Relaxed structures from a DFT study of the reaction OH* + EtOH → OEt* + H2O (surface group's replacement) on hydroxylated anatase TiO2(001), with 4.7 terminal OH per nm²

They can include metastable forms and reference structures, such as a clean host or a free molecule. Learned potentials proposed many of the starting structures, and made any amorphous part.

A slab (C2H18O79Ti36), relaxed in r2SCAN+rVV10 with the first 63 atoms held:
135
Lattice="11.3252 0 0 0 11.3252 0 0 0 27.5" pbc="T T F"
H 8.209 0.358 6
H 1.219 0.565 6.51
H 5.074 3.08 6.616
O 7.602 0.597 6.709
H 11.316 2.146 6.725
O 0.296 0.587 6.818
O 3.492 0.589 6.821
H 3.692 1.567 6.768
H 7.426 2.144 6.76
O 11.254 3.138 6.788
O 4.137 3.077 6.883
O 7.269 3.125 6.881
O 0.017 5.879 7.621
O 3.733 5.895 7.627
O 7.56 5.909 7.598
O 11.28 9.149 7.622
O 3.805 9.166 7.598
O 7.571 9.197 7.658
Ti 11.31 4.165 8.206
Ti 3.755 10.856 8.22
Ti 7.536 10.867 8.233
Ti 3.772 4.221 8.28
Ti 7.527 4.213 8.252
Ti 11.322 10.812 8.269
Ti -0.001 7.499 8.414
Ti 3.772 7.538 8.405
Ti 7.549 7.511 8.417
O 5.666 11.151 8.643
O 1.909 3.917 8.657
O 9.411 4.004 8.693
O 9.453 11.131 8.65
O 5.644 4.198 8.778
O 5.663 7.532 8.775
O 9.434 7.519 8.785
O 1.884 7.566 8.78
O 1.871 10.9 8.752
O 3.765 3.738 10.233
O 7.541 3.722 10.218
O 11.323 3.737 10.187
O 7.551 11.246 10.197
O 11.315 11.25 10.237
O 3.781 11.277 10.204
O 3.774 7.502 10.328
O 7.546 7.479 10.333
O 11.324 7.494 10.337
Ti 1.874 3.714 10.639
Ti 9.431 3.734 10.633
Ti 5.655 11.305 10.639
Ti 9.438 11.298 10.65
Ti 5.659 3.75 10.664
Ti 1.887 7.501 10.727
Ti 5.658 7.518 10.728
Ti 9.437 7.509 10.728
Ti 1.89 11.271 10.658
O 1.876 1.839 11.058
O 5.665 1.846 11.059
O 9.434 1.844 11.06
O 1.883 5.615 11.093
O 5.657 5.631 11.125
O 9.435 5.617 11.103
O 1.894 9.389 11.119
O 5.66 9.404 11.093
O 9.427 9.398 11.096
O 5.651 11.295 12.627
O 9.425 11.286 12.622
O 1.884 3.721 12.671
O 5.655 3.725 12.692
O 9.429 3.721 12.683
O 1.877 7.514 12.665
O 5.658 7.516 12.695
O 9.436 7.505 12.691
O 1.891 11.294 12.657
Ti 1.881 9.415 13.039
Ti 5.658 9.414 13.03
Ti 9.429 9.407 13.03
Ti 5.657 1.844 13.107
Ti 9.417 1.846 13.083
Ti 1.882 1.863 13.101
Ti 1.88 5.616 13.09
Ti 5.664 5.595 13.124
Ti 9.439 5.589 13.127
O 3.768 9.4 13.43
O 7.544 9.397 13.424
O 11.318 9.398 13.43
O 7.543 1.825 13.512
O 11.324 1.804 13.519
O -0.001 5.589 13.54
O 3.773 5.614 13.528
O 3.763 1.821 13.558
O 7.542 5.616 13.576
O 9.429 1.55 15.017
O 1.893 6.085 14.973
O 1.882 9.41 14.992
O 5.656 9.45 14.975
O 9.428 9.443 14.979
O 5.674 1.608 15.059
O 1.861 1.738 15.103
O 5.626 5.807 15.108
O 9.459 5.841 15.078
Ti 3.77 9.425 15.346
Ti 7.541 9.388 15.348
Ti 11.315 9.409 15.349
Ti 0 1.418 15.483
Ti 3.775 1.438 15.533
Ti 7.56 1.372 15.505
Ti 7.553 6.043 15.549
Ti 0.016 6.097 15.509
Ti 3.764 6.109 15.476
O 3.811 7.785 16.128
O 7.534 7.759 16.13
O 7.529 11.033 16.149
O 0.014 11.077 16.115
O 3.75 11.077 16.129
O 11.29 7.791 16.151
O 11.023 2.543 16.924
O 0.329 5.026 16.896
O 3.362 4.972 16.874
O 7.681 2.434 16.968
O 3.859 2.46 17.005
H 3.72 3.453 16.999
H 7.654 4 16.983
H 0.105 4.052 16.97
O 7.587 4.999 16.96
H 2.409 4.987 17.094
H 10.11 2.529 17.252
H 7.009 2.234 17.727
H 5.084 2.109 18.218
O 5.918 1.947 18.712
H 6.159 4.638 19.041
H 4.473 4.202 19.346
C 5.489 4.133 19.738
C 5.896 2.691 19.942
H 6.908 2.617 20.345
H 5.221 2.184 20.638
H 5.517 4.667 20.691

A slab (C2H18O79Ti36), relaxed in r2SCAN+rVV10 with the first 63 atoms held:
135
Lattice="11.3252 0 0 0 11.3252 0 0 0 27.5" pbc="T T F"
H 8.209 0.358 6
H 1.219 0.565 6.51
H 5.074 3.08 6.616
O 7.602 0.597 6.709
H 11.316 2.146 6.725
O 0.296 0.587 6.818
O 3.492 0.589 6.821
H 3.692 1.567 6.768
H 7.426 2.144 6.76
O 11.254 3.138 6.788
O 4.137 3.077 6.883
O 7.269 3.125 6.881
O 0.017 5.879 7.621
O 3.733 5.895 7.627
O 7.56 5.909 7.598
O 11.28 9.149 7.622
O 3.805 9.166 7.598
O 7.571 9.197 7.658
Ti 11.31 4.165 8.206
Ti 3.755 10.856 8.22
Ti 7.536 10.867 8.233
Ti 3.772 4.221 8.28
Ti 7.527 4.213 8.252
Ti 11.322 10.812 8.269
Ti -0.001 7.499 8.414
Ti 3.772 7.538 8.405
Ti 7.549 7.511 8.417
O 5.666 11.151 8.643
O 1.909 3.917 8.657
O 9.411 4.004 8.693
O 9.453 11.131 8.65
O 5.644 4.198 8.778
O 5.663 7.532 8.775
O 9.434 7.519 8.785
O 1.884 7.566 8.78
O 1.871 10.9 8.752
O 3.765 3.738 10.233
O 7.541 3.722 10.218
O 11.323 3.737 10.187
O 7.551 11.246 10.197
O 11.315 11.25 10.237
O 3.781 11.277 10.204
O 3.774 7.502 10.328
O 7.546 7.479 10.333
O 11.324 7.494 10.337
Ti 1.874 3.714 10.639
Ti 9.431 3.734 10.633
Ti 5.655 11.305 10.639
Ti 9.438 11.298 10.65
Ti 5.659 3.75 10.664
Ti 1.887 7.501 10.727
Ti 5.658 7.518 10.728
Ti 9.437 7.509 10.728
Ti 1.89 11.271 10.658
O 1.876 1.839 11.058
O 5.665 1.846 11.059
O 9.434 1.844 11.06
O 1.883 5.615 11.093
O 5.657 5.631 11.125
O 9.435 5.617 11.103
O 1.894 9.389 11.119
O 5.66 9.404 11.093
O 9.427 9.398 11.096
O 5.652 11.3 12.633
O 9.423 11.286 12.621
O 1.877 3.718 12.669
O 5.647 3.729 12.696
O 9.452 3.721 12.683
O 1.884 7.498 12.694
O 5.669 7.531 12.668
O 9.433 7.505 12.692
O 1.893 11.29 12.652
Ti 1.883 9.406 13.039
Ti 5.661 9.423 13.028
Ti 9.43 9.407 13.029
Ti 1.879 1.85 13.1
Ti 9.426 1.845 13.084
Ti 5.654 1.858 13.11
Ti 1.883 5.591 13.114
Ti 5.67 5.62 13.102
Ti 9.446 5.588 13.127
O 3.773 9.398 13.428
O 7.544 9.402 13.43
O 11.318 9.396 13.421
O 7.54 1.83 13.515
O 11.321 1.799 13.518
O 3.775 5.62 13.524
O 7.555 5.595 13.545
O 3.759 1.818 13.559
O 0.009 5.615 13.571
O 9.428 1.545 15.016
O 5.658 6.07 14.991
O 1.882 9.44 14.982
O 5.656 9.415 14.983
O 9.432 9.447 14.979
O 1.854 1.704 15.092
O 5.666 1.654 15.075
O 1.924 5.805 15.091
O 9.43 5.829 15.084
Ti 3.771 9.421 15.342
Ti 11.318 9.4 15.341
Ti 7.545 9.4 15.354
Ti 3.762 1.434 15.537
Ti 7.557 1.388 15.497
Ti 11.321 1.4 15.494
Ti 3.781 6.108 15.472
Ti 7.546 6.089 15.507
Ti 0.006 6.052 15.556
O 0.006 7.771 16.122
O 3.736 7.782 16.126
O 0.004 11.06 16.122
O 3.767 11.073 16.126
O 7.512 11.05 16.143
O 7.58 7.782 16.155
O 11.033 2.498 16.949
H 7.524 4.018 16.911
O 4.154 4.965 16.874
O 7.287 4.992 16.885
O 3.773 2.429 17.03
O 7.707 2.463 16.956
H 3.789 3.428 17.017
O 0.042 5.055 16.997
H 0.011 4.062 17.063
H 5.11 4.962 17.075
H 10.123 2.47 17.285
H 7.03 2.293 17.71
H 5.062 2.109 18.208
O 5.901 2.111 18.717
H 5.313 3.988 19.4
H 7.79 3.868 19.509
C 5.801 3.082 19.775
C 7.188 3.388 20.283
H 7.688 2.473 20.604
H 5.175 2.664 20.569
H 7.133 4.067 21.135

A slab (C2H18O79Ti36), relaxed in r2SCAN+rVV10 with the first 63 atoms held:
135
Lattice="11.3252 0 0 0 11.3252 0 0 0 27.5" pbc="T T F"
H 8.209 0.358 6
H 1.219 0.565 6.51
H 5.074 3.08 6.616
O 7.602 0.597 6.709
H 11.316 2.146 6.725
O 0.296 0.587 6.818
O 3.492 0.589 6.821
H 3.692 1.567 6.768
H 7.426 2.144 6.76
O 11.254 3.138 6.788
O 4.137 3.077 6.883
O 7.269 3.125 6.881
O 0.017 5.879 7.621
O 3.733 5.895 7.627
O 7.56 5.909 7.598
O 11.28 9.149 7.622
O 3.805 9.166 7.598
O 7.571 9.197 7.658
Ti 11.31 4.165 8.206
Ti 3.755 10.856 8.22
Ti 7.536 10.867 8.233
Ti 3.772 4.221 8.28
Ti 7.527 4.213 8.252
Ti 11.322 10.812 8.269
Ti -0.001 7.499 8.414
Ti 3.772 7.538 8.405
Ti 7.549 7.511 8.417
O 5.666 11.151 8.643
O 1.909 3.917 8.657
O 9.411 4.004 8.693
O 9.453 11.131 8.65
O 5.644 4.198 8.778
O 5.663 7.532 8.775
O 9.434 7.519 8.785
O 1.884 7.566 8.78
O 1.871 10.9 8.752
O 3.765 3.738 10.233
O 7.541 3.722 10.218
O 11.323 3.737 10.187
O 7.551 11.246 10.197
O 11.315 11.25 10.237
O 3.781 11.277 10.204
O 3.774 7.502 10.328
O 7.546 7.479 10.333
O 11.324 7.494 10.337
Ti 1.874 3.714 10.639
Ti 9.431 3.734 10.633
Ti 5.655 11.305 10.639
Ti 9.438 11.298 10.65
Ti 5.659 3.75 10.664
Ti 1.887 7.501 10.727
Ti 5.658 7.518 10.728
Ti 9.437 7.509 10.728
Ti 1.89 11.271 10.658
O 1.876 1.839 11.058
O 5.665 1.846 11.059
O 9.434 1.844 11.06
O 1.883 5.615 11.093
O 5.657 5.631 11.125
O 9.435 5.617 11.103
O 1.894 9.389 11.119
O 5.66 9.404 11.093
O 9.427 9.398 11.096
O 5.641 11.29 12.614
O 9.429 11.292 12.632
O 1.865 3.717 12.67
O 5.663 3.721 12.694
O 9.443 3.721 12.681
O 1.895 7.506 12.685
O 5.652 7.521 12.691
O 9.433 7.511 12.683
O 1.89 11.294 12.653
Ti 1.889 9.41 13.038
Ti 5.652 9.412 13.03
Ti 9.427 9.413 13.026
Ti 5.642 1.839 13.085
Ti 1.881 1.859 13.098
Ti 9.419 1.862 13.086
Ti 1.896 5.604 13.117
Ti 5.666 5.598 13.126
Ti 9.44 5.602 13.122
O 3.769 9.411 13.437
O 7.54 9.398 13.421
O 11.321 9.391 13.42
O 3.754 1.835 13.544
O 7.545 1.802 13.497
O 11.312 1.787 13.534
O 0.005 5.607 13.549
O 3.778 5.592 13.543
O 7.553 5.605 13.559
O 5.668 1.519 15.005
O 1.897 5.934 15.045
O 9.433 9.437 14.972
O 1.878 9.457 14.989
O 5.656 9.468 14.983
O 1.861 1.734 15.102
O 9.407 1.698 15.077
O 5.659 5.89 15.07
O 9.453 5.906 15.052
Ti 7.541 9.404 15.342
Ti 11.317 9.423 15.331
Ti 3.769 9.447 15.36
Ti 0.004 1.441 15.491
Ti 3.778 1.445 15.531
Ti 7.542 1.387 15.468
Ti 0.005 6.105 15.513
Ti 3.789 6.112 15.518
Ti 7.561 6.08 15.539
O 0.001 7.801 16.129
O 3.768 7.802 16.131
O 7.546 7.793 16.142
O 7.575 11.061 16.13
O 11.293 11.101 16.096
O 3.74 11.082 16.162
O 3.988 2.515 16.921
O 7.32 2.487 16.942
O 11.168 2.531 16.994
H 3.906 3.52 16.965
H 0.005 4.085 16.995
H 7.563 4.057 17.007
O 3.739 5.045 16.964
O 7.604 5.05 16.957
O 0.064 5.085 16.983
H 6.422 2.445 17.308
H 10.355 2.395 17.498
H 3.099 5.3 17.73
H 1.222 5.502 18.255
O 2.053 5.697 18.74
H 2.701 3.087 19.177
H 0.952 3.253 19.341
C 1.909 3.494 19.808
C 2.063 4.989 19.988
H 3.019 5.234 20.452
H 1.269 5.394 20.624
H 1.948 2.992 20.776

A slab (C2H18O79Ti36), relaxed in r2SCAN+rVV10 with the first 63 atoms held:
135
Lattice="11.3252 0 0 0 11.3252 0 0 0 27.5" pbc="T T F"
H 8.209 0.358 6
H 1.219 0.565 6.51
H 5.074 3.08 6.616
O 7.602 0.597 6.709
H 11.316 2.146 6.725
O 0.296 0.587 6.818
O 3.492 0.589 6.821
H 3.692 1.567 6.768
H 7.426 2.144 6.76
O 11.254 3.138 6.788
O 4.137 3.077 6.883
O 7.269 3.125 6.881
O 0.017 5.879 7.621
O 3.733 5.895 7.627
O 7.56 5.909 7.598
O 11.28 9.149 7.622
O 3.805 9.166 7.598
O 7.571 9.197 7.658
Ti 11.31 4.165 8.206
Ti 3.755 10.856 8.22
Ti 7.536 10.867 8.233
Ti 3.772 4.221 8.28
Ti 7.527 4.213 8.252
Ti 11.322 10.812 8.269
Ti -0.001 7.499 8.414
Ti 3.772 7.538 8.405
Ti 7.549 7.511 8.417
O 9.453 11.131 8.65
O 5.666 11.151 8.643
O 1.91 3.917 8.657
O 9.411 4.004 8.693
O 5.644 4.198 8.778
O 5.663 7.532 8.775
O 9.434 7.519 8.785
O 1.884 7.566 8.78
O 1.871 10.9 8.752
O 3.765 3.738 10.233
O 7.541 3.722 10.218
O 11.323 3.737 10.187
O 7.551 11.246 10.197
O 11.315 11.25 10.237
O 3.781 11.277 10.204
O 3.774 7.502 10.328
O 7.546 7.479 10.333
O 11.324 7.494 10.337
Ti 1.874 3.714 10.639
Ti 9.431 3.734 10.633
Ti 5.655 11.305 10.639
Ti 9.438 11.298 10.65
Ti 5.659 3.75 10.664
Ti 1.887 7.501 10.727
Ti 5.658 7.518 10.728
Ti 9.437 7.51 10.728
Ti 1.89 11.271 10.658
O 1.876 1.839 11.058
O 5.665 1.846 11.06
O 9.434 1.844 11.06
O 1.883 5.615 11.093
O 5.657 5.632 11.125
O 9.435 5.617 11.103
O 1.894 9.389 11.119
O 5.66 9.404 11.093
O 9.427 9.398 11.096
O 5.624 11.29 12.617
O 9.434 11.287 12.634
O 1.82 3.722 12.654
O 5.716 3.721 12.677
O 9.433 3.722 12.68
O 1.901 7.51 12.679
O 5.642 7.517 12.707
O 9.436 7.515 12.687
O 1.913 11.295 12.666
Ti 5.618 9.411 13.047
Ti 9.433 9.412 13.033
Ti 5.656 1.838 13.074
Ti 1.88 1.87 13.089
Ti 9.43 1.861 13.082
Ti 1.871 5.607 13.09
Ti 5.68 5.584 13.115
Ti 9.436 5.603 13.12
Ti 1.924 9.411 13.054
O 0.01 9.396 13.434
O 7.533 9.403 13.428
O 7.562 1.777 13.487
O 11.31 1.763 13.524
O 3.758 1.909 13.497
O 3.779 5.558 13.489
O 11.31 5.629 13.525
O 3.771 9.406 13.482
O 7.551 5.654 13.558
O 5.677 1.582 14.984
O 1.885 5.902 14.991
O 1.898 9.388 15.027
O 9.434 9.418 14.983
O 5.645 9.507 15.015
O 9.417 1.741 15.091
O 1.858 1.877 15.092
O 5.653 5.636 15.105
O 9.449 5.825 15.076
Ti 0.004 9.404 15.33
Ti 7.536 9.398 15.326
Ti 3.782 5.956 15.44
Ti 7.553 1.407 15.461
Ti 0.013 1.463 15.491
Ti 3.781 1.569 15.483
Ti 0.008 6.072 15.514
Ti 3.77 9.437 15.47
Ti 7.556 6.029 15.554
O 3.861 7.634 15.921
O 3.676 11.213 15.952
O 7.49 7.755 16.097
O 11.313 7.776 16.124
O 0.009 11.11 16.057
O 7.589 11.07 16.103
O 7.255 2.486 16.937
O 0.225 5.044 16.946
O 4.085 2.487 16.996
O 11.21 2.5 17.035
H 0.103 4.054 17.025
O 3.404 4.962 16.969
O 7.624 5.056 17.021
H 3.875 3.459 17.1
H 7.568 4.066 17.071
H 6.312 2.503 17.188
H 2.458 4.953 17.195
H 10.425 2.365 17.579
O 3.812 9.362 17.635
H 4.038 8.475 17.939
H 5.888 11.072 17.924
H 3.44 11.226 18.339
C 4.004 10.359 18.671
C 5.465 10.686 18.852
H 6.037 9.807 19.157
H 5.578 0.124 19.624
H 3.55 9.967 19.584

A slab (C2H16O78Ti36), relaxed in r2SCAN+rVV10 with the first 63 atoms held:
132
Lattice="11.3252 0 0 0 11.3252 0 0 0 27.5" pbc="T T F"
H 8.209 0.358 6
H 1.219 0.565 6.51
H 5.074 3.08 6.616
O 7.602 0.597 6.709
H 11.316 2.146 6.725
O 0.296 0.587 6.818
O 3.492 0.589 6.821
H 3.692 1.567 6.768
H 7.426 2.144 6.76
O 11.254 3.138 6.788
O 4.137 3.077 6.883
O 7.269 3.125 6.881
O 0.017 5.879 7.621
O 3.733 5.895 7.627
O 7.56 5.909 7.598
O 11.28 9.149 7.622
O 3.805 9.166 7.598
O 7.571 9.197 7.658
Ti 11.31 4.165 8.206
Ti 3.755 10.856 8.22
Ti 7.536 10.867 8.233
Ti 3.772 4.221 8.28
Ti 7.527 4.213 8.252
Ti 11.322 10.812 8.269
Ti -0.001 7.499 8.414
Ti 3.772 7.538 8.405
Ti 7.549 7.511 8.417
O 5.666 11.151 8.643
O 1.909 3.917 8.657
O 9.411 4.004 8.693
O 9.453 11.131 8.65
O 5.644 4.198 8.778
O 5.663 7.532 8.775
O 9.434 7.519 8.785
O 1.884 7.566 8.78
O 1.871 10.9 8.752
O 3.765 3.738 10.233
O 7.541 3.722 10.218
O 11.323 3.737 10.187
O 7.551 11.246 10.197
O 11.315 11.25 10.237
O 3.781 11.277 10.204
O 3.774 7.502 10.328
O 7.546 7.479 10.333
O 11.324 7.494 10.337
Ti 1.874 3.714 10.639
Ti 9.431 3.734 10.633
Ti 5.655 11.305 10.639
Ti 9.438 11.298 10.65
Ti 5.659 3.75 10.664
Ti 1.887 7.501 10.727
Ti 5.658 7.518 10.728
Ti 9.437 7.509 10.728
Ti 1.89 11.271 10.658
O 1.876 1.839 11.058
O 5.665 1.846 11.059
O 9.434 1.844 11.06
O 1.883 5.615 11.093
O 5.657 5.631 11.125
O 9.435 5.617 11.103
O 1.894 9.389 11.119
O 5.66 9.404 11.093
O 9.427 9.398 11.096
O 5.643 11.286 12.604
O 9.44 11.294 12.637
O 1.872 3.722 12.671
O 5.667 3.722 12.694
O 9.427 3.724 12.68
O 1.887 7.513 12.667
O 5.659 7.517 12.699
O 9.429 7.508 12.687
O 1.882 11.295 12.659
Ti 1.885 9.415 13.04
Ti 5.656 9.408 13.031
Ti 9.431 9.414 13.029
Ti 5.646 1.827 13.081
Ti 1.875 1.863 13.109
Ti 9.43 1.863 13.099
Ti 1.886 5.614 13.091
Ti 5.67 5.587 13.124
Ti 9.433 5.599 13.124
O 3.769 9.412 13.437
O 7.544 9.413 13.423
O 11.321 9.383 13.429
O 3.759 1.845 13.536
O 7.548 1.812 13.507
O 11.314 1.817 13.546
O 3.779 5.613 13.528
O 11.324 5.597 13.537
O 7.543 5.621 13.575
O 5.664 1.414 14.973
O 1.898 6.058 14.98
O 1.879 9.406 14.994
O 9.433 9.415 14.974
O 5.66 9.469 14.981
O 1.878 1.715 15.1
O 9.407 1.684 15.091
O 5.633 5.784 15.115
O 9.456 5.854 15.071
Ti 7.544 9.397 15.345
Ti 11.318 9.389 15.347
Ti 3.771 9.426 15.357
Ti 0.001 1.422 15.527
Ti 3.784 1.413 15.515
Ti 7.536 1.373 15.47
Ti 0.014 6.076 15.497
Ti 3.77 6.098 15.479
Ti 7.557 6.049 15.558
O 3.816 7.775 16.124
O 7.53 7.766 16.126
O 11.299 7.773 16.149
O 7.595 11.042 16.146
O 11.306 11.073 16.11
O 3.723 11.055 16.162
O 4.091 2.49 16.896
O 7.174 2.499 16.886
O 0.287 4.962 16.855
O 3.396 4.958 16.881
H 3.861 3.464 16.961
H 0.105 3.988 16.973
H 7.515 4.046 17.028
O 7.613 5.037 16.994
O 11.212 2.412 17.059
H 6.229 2.496 17.134
H 2.449 4.941 17.115
H 9.556 1.492 17.898
C 10.467 2.001 18.226
H 9.514 3.913 18.539
H 11.085 1.278 18.766
C 10.127 3.195 19.085
H 11.03 3.7 19.431
H 9.564 2.858 19.957

A slab (C2H16O78Ti36), relaxed in r2SCAN+rVV10 with the first 63 atoms held:
132
Lattice="11.3252 0 0 0 11.3252 0 0 0 27.5" pbc="T T F"
H 8.209 0.358 6
H 1.219 0.565 6.51
H 5.074 3.08 6.616
O 7.602 0.597 6.709
H 11.316 2.146 6.725
O 0.296 0.587 6.818
O 3.492 0.589 6.821
H 3.692 1.567 6.768
H 7.426 2.144 6.76
O 11.254 3.138 6.788
O 4.137 3.077 6.883
O 7.269 3.125 6.881
O 0.017 5.879 7.621
O 3.733 5.895 7.627
O 7.56 5.909 7.598
O 11.28 9.149 7.622
O 3.805 9.166 7.598
O 7.571 9.197 7.658
Ti 11.31 4.165 8.206
Ti 3.755 10.856 8.22
Ti 7.536 10.867 8.233
Ti 3.772 4.221 8.28
Ti 7.527 4.213 8.252
Ti 11.322 10.812 8.269
Ti -0.001 7.499 8.414
Ti 3.772 7.538 8.405
Ti 7.549 7.511 8.417
O 5.666 11.151 8.643
O 1.909 3.917 8.657
O 9.411 4.004 8.693
O 9.453 11.131 8.65
O 5.644 4.198 8.778
O 5.663 7.532 8.775
O 9.434 7.519 8.785
O 1.884 7.566 8.78
O 1.871 10.9 8.752
O 3.765 3.738 10.233
O 7.541 3.722 10.218
O 11.323 3.737 10.187
O 7.551 11.246 10.197
O 11.315 11.25 10.237
O 3.781 11.277 10.204
O 3.774 7.502 10.328
O 7.546 7.479 10.333
O 11.324 7.494 10.337
Ti 1.874 3.714 10.639
Ti 9.431 3.734 10.633
Ti 5.655 11.305 10.639
Ti 9.438 11.298 10.65
Ti 5.659 3.75 10.664
Ti 1.887 7.501 10.727
Ti 5.658 7.518 10.728
Ti 9.437 7.509 10.728
Ti 1.89 11.271 10.658
O 1.876 1.839 11.058
O 5.665 1.846 11.059
O 9.434 1.844 11.06
O 1.883 5.615 11.093
O 5.657 5.631 11.125
O 9.435 5.617 11.103
O 1.894 9.389 11.119
O 5.66 9.404 11.093
O 9.427 9.398 11.096
O 5.644 11.286 12.603
O 9.438 11.295 12.638
O 1.868 3.722 12.672
O 5.668 3.721 12.694
O 9.429 3.724 12.681
O 1.89 7.513 12.666
O 5.658 7.517 12.699
O 9.429 7.507 12.687
O 1.88 11.296 12.659
Ti 1.885 9.414 13.039
Ti 5.655 9.408 13.03
Ti 9.429 9.414 13.029
Ti 5.646 1.826 13.081
Ti 1.874 1.862 13.111
Ti 9.43 1.864 13.102
Ti 1.887 5.613 13.091
Ti 5.67 5.587 13.124
Ti 9.434 5.6 13.125
O 3.769 9.414 13.436
O 7.543 9.411 13.422
O 11.321 9.382 13.424
O 3.757 1.845 13.535
O 7.548 1.813 13.511
O 0 5.601 13.539
O 3.78 5.611 13.527
O 11.311 1.814 13.554
O 7.544 5.619 13.575
O 5.661 1.407 14.969
O 1.9 6.061 14.979
O 1.88 9.403 14.992
O 9.432 9.414 14.973
O 5.659 9.471 14.981
O 1.878 1.72 15.102
O 9.404 1.697 15.1
O 5.635 5.786 15.113
O 9.458 5.854 15.072
Ti 7.543 9.396 15.344
Ti 11.318 9.393 15.339
Ti 3.771 9.428 15.357
Ti -0.001 1.431 15.537
Ti 3.783 1.414 15.513
Ti 7.532 1.376 15.474
Ti 0.017 6.088 15.499
Ti 3.772 6.101 15.479
Ti 7.559 6.048 15.557
O 3.817 7.777 16.124
O 7.531 7.766 16.126
O 7.595 11.042 16.144
O 11.305 11.073 16.094
O 11.3 7.78 16.151
O 3.72 11.057 16.162
O 4.099 2.496 16.892
O 7.144 2.497 16.886
H 0.184 3.998 16.9
O 0.302 4.986 16.869
O 3.402 4.964 16.884
O 11.219 2.446 17.043
H 3.864 3.467 16.959
H 7.483 4.044 17.024
O 7.607 5.031 16.989
H 6.195 2.492 17.12
H 2.459 4.963 17.132
H 9.425 0.548 17.96
H 9.492 3.054 17.967
C 10.384 2.471 18.214
C 10.021 1.089 18.697
H 10.915 0.504 18.917
H 10.944 3.019 18.977
H 9.429 1.176 19.609

A slab (C2H16O78Ti36), relaxed in r2SCAN+rVV10 with the first 63 atoms held:
132
Lattice="11.3252 0 0 0 11.3252 0 0 0 27.5" pbc="T T F"
H 8.209 0.358 6
H 1.219 0.565 6.51
H 5.074 3.08 6.616
O 7.602 0.597 6.709
H 11.316 2.146 6.725
O 0.296 0.587 6.818
O 3.492 0.589 6.821
H 3.692 1.567 6.768
H 7.426 2.144 6.76
O 11.254 3.138 6.788
O 4.137 3.077 6.883
O 7.269 3.125 6.881
O 0.017 5.879 7.621
O 3.733 5.895 7.627
O 7.56 5.909 7.598
O 11.28 9.149 7.622
O 3.805 9.166 7.598
O 7.571 9.197 7.658
Ti 11.31 4.165 8.206
Ti 3.755 10.856 8.22
Ti 7.536 10.867 8.233
Ti 3.772 4.221 8.28
Ti 7.527 4.213 8.252
Ti 11.322 10.812 8.269
Ti -0.001 7.499 8.414
Ti 3.772 7.538 8.405
Ti 7.549 7.511 8.417
O 5.666 11.151 8.643
O 1.909 3.917 8.657
O 9.411 4.004 8.693
O 9.453 11.131 8.65
O 5.644 4.198 8.778
O 5.663 7.532 8.775
O 9.434 7.519 8.785
O 1.884 7.566 8.78
O 1.871 10.9 8.752
O 3.765 3.738 10.233
O 7.541 3.722 10.218
O 11.323 3.737 10.187
O 7.551 11.246 10.197
O 11.315 11.25 10.237
O 3.781 11.277 10.204
O 3.774 7.502 10.328
O 7.546 7.479 10.333
O 11.324 7.494 10.337
Ti 1.874 3.714 10.639
Ti 9.431 3.734 10.633
Ti 5.655 11.305 10.639
Ti 9.438 11.298 10.65
Ti 5.659 3.75 10.664
Ti 1.887 7.501 10.727
Ti 5.658 7.518 10.728
Ti 9.437 7.509 10.728
Ti 1.89 11.271 10.658
O 1.876 1.839 11.058
O 5.665 1.846 11.059
O 9.434 1.844 11.06
O 1.883 5.615 11.093
O 5.657 5.631 11.125
O 9.435 5.617 11.103
O 1.894 9.389 11.119
O 5.66 9.404 11.093
O 9.427 9.398 11.096
O 5.656 11.3 12.627
O 9.433 11.281 12.607
O 1.887 3.728 12.673
O 5.657 3.731 12.691
O 9.431 3.723 12.683
O 1.876 7.511 12.672
O 5.665 7.521 12.696
O 9.432 7.506 12.695
O 1.893 11.294 12.657
Ti 1.884 9.416 13.04
Ti 5.658 9.421 13.031
Ti 9.434 9.402 13.03
Ti 5.661 1.848 13.111
Ti 9.437 1.83 13.076
Ti 1.896 1.862 13.105
Ti 1.877 5.613 13.098
Ti 5.656 5.6 13.117
Ti 9.436 5.577 13.121
O 3.772 9.424 13.429
O 7.548 9.441 13.428
O 11.32 9.417 13.434
O 0.005 1.831 13.508
O 7.551 1.85 13.523
O 3.776 5.636 13.529
O 3.769 1.839 13.557
O 7.541 5.636 13.563
O 11.315 5.604 13.552
O 9.449 1.393 14.962
O 5.682 1.591 15.048
O 1.893 6.009 15.003
O 1.885 9.359 14.989
O 5.661 9.423 14.976
O 9.43 9.409 14.985
O 1.859 1.687 15.088
O 5.635 5.791 15.119
O 9.435 5.768 15.107
Ti 7.546 9.415 15.346
Ti 3.771 9.422 15.35
Ti 11.321 9.385 15.355
Ti 3.783 1.431 15.544
Ti 7.568 1.385 15.489
Ti 11.322 1.374 15.465
Ti 0.011 6.062 15.531
Ti 3.767 6.101 15.491
Ti 7.556 6.056 15.529
O 7.53 7.734 16.112
O 3.816 7.77 16.135
O 0.039 11.032 16.132
O 3.749 11.049 16.14
O 11.281 7.754 16.153
O 7.535 11.024 16.162
O 7.834 2.499 16.846
O 10.94 2.528 16.852
H 7.697 3.487 16.923
O 0.272 5.013 16.944
O 3.441 5.008 16.944
O 3.846 2.465 16.958
H 3.77 3.457 17.024
H 0.067 4.035 16.982
O 7.495 5.026 17.034
H 9.995 2.531 17.092
H 2.505 5.015 17.215
H 5.994 5.979 18.097
C 6.859 5.335 18.288
H 6.488 4.39 18.694
H 8.205 6.933 18.794
C 7.847 5.995 19.22
H 8.704 5.343 19.397
H 7.37 6.21 20.177
